DFT results

According to PBEsol+D3, Mg1 O4 Sn3 in #38 has a lowest optical phonon at the zone centre (negative if imaginary) of 76.39 cm⁻¹. According to GGA-PBE, Hf3CN2 in I4/mmm has a lowest optical phonon at the zone centre (negative if imaginary) of 125.2 cm⁻¹. According to SevenNet-l3i5 (machine-learned potential), ScInAl2O6 in P-3m1 has a lowest optical phonon at the zone centre (negative if imaginary) of 108.4 cm⁻¹. According to MACE-MPA-0 (machine-learned potential), Mn1 Sb2 Ti1 in #164 has a lowest optical phonon at the zone centre (negative if imaginary) of 108.8 cm⁻¹. According to r2SCAN+rVV10, As1 Br2 Pb2 Rb1 in #187 has a lowest optical phonon at the zone centre (negative if imaginary) of 40.35 cm⁻¹. According to GGA-PBEsol, ordered Sc0.5In0.5N in #123 has a lowest optical phonon at the zone centre (negative if imaginary) of 150.6 cm⁻¹. At the GGA-PBE level, ordered Mg0.25Cd0.25Zn0.5O in #156 shows a lowest optical phonon at the zone centre (negative if imaginary) of 51.96 cm⁻¹. At the GGA-PBEsol level, PtPdSi2 in P21/m shows a lowest optical phonon at the zone centre (negative if imaginary) of 65.73 cm⁻¹. At the LDA level, ordered Mg0.5Cd0.25Zn0.25O in #156 shows a lowest optical phonon at the zone centre (negative if imaginary) of 54.04 cm⁻¹. According to GGA-PBEsol, ordered In0.4Ga0.2Al0.4As in #160 has a lowest optical phonon at the zone centre (negative if imaginary) of 33.58 cm⁻¹. According to PET-OMat-S (machine-learned potential), Cu1 Li1 S1 in #131 has a lowest optical phonon at the zone centre (negative if imaginary) of 45.31 cm⁻¹. At the PET-OMat-S (machine-learned potential) level, Hg1 Li1 Mg1 Pd1 in #216 shows a lowest optical phonon at the zone centre (negative if imaginary) of 112.3 cm⁻¹. At the GGA-PBEsol level, ordered In0.5Ga0.5As0.75Sb0.25 in #160 shows a lowest optical phonon at the zone centre (negative if imaginary) of 36.09 cm⁻¹. At the GGA-PBEsol level, ordered AlP0.2As0.6Sb0.2 in #8 shows a lowest optical phonon at the zone centre (negative if imaginary) of 60.99 cm⁻¹. At the LDA level, C1 N2 Nb1 W2 in #187 shows a lowest optical phonon at the zone centre (negative if imaginary) of 144.4 cm⁻¹. At the GGA-PBE level, ordered W0.5Mo0.5Si2 in #12 shows a lowest optical phonon at the zone centre (negative if imaginary) of 154.0 cm⁻¹.